Simulation summary

amorphous SiO2 with 4.1 OH per 100 Å² of surface, reaction O-[C3H9Si]* + CoCp2 → O-Co(C5H5)* + [C3H9Si]C5H5 (CoCp2 = bis(cyclopentadienyl)cobalt) at a full inhibitor layer of (dimethylamino)trimethylsilane (bound by SiMe3(NMe2) + H* → SiC3H9* + C2H7N; 2.8 per nm²), less one molecule per cell,, at a gas pressure of 10 Pa, in a 1.45 nm² simulation cell by transition-state theory on optB88-vdW//r2SCAN+rVV10 (remark: not checked against measurements; a structure isn't fully relaxed; from a constrained structure, not a true saddle; one patch of a glass that a learned potential made; the final products' energy is unknown; the slab has a lower form; with estimated vibrations) → log10 of the net rate per site in s⁻¹, ignoring competing reactions (150 °C) -28.7, log10 of the net rate per site in s⁻¹, ignoring competing reactions (250 °C) -23.4, log10 of the net rate per site in s⁻¹, ignoring competing reactions (350 °C) -19.9